First-principles data

orthorhombic BiCrO3 / the spin-polarised Bethe-Salpeter equation (on G0W0's levels from HSE06) / lowest d–d excitation energy from the Bethe–Salpeter equation 2.13 eV
CoAl2O4 (#227) / the spin-polarised Bethe-Salpeter equation (on G0W0's levels from HSE06) / lowest d–d excitation energy from the Bethe–Salpeter equation 0.01 eV
Y3VO6 (Cmc21) / the spin-polarised Bethe-Salpeter equation (on G0W0's levels from HSE06) / lowest d–d excitation energy from the Bethe–Salpeter equation 0.44 eV
K3V3O8 (P-3m1) / the spin-polarised Bethe-Salpeter equation (on G0W0's levels from HSE06) / lowest d–d excitation energy from the Bethe–Salpeter equation 0.37 eV